{"compound": "Sn2PbSi5", "space_group": "#6", "method": "PBE", "enthalpy of mixing ΔH_mix from the R3m end members SnSi3 and SnPb3 [meV/atom]": 89.41}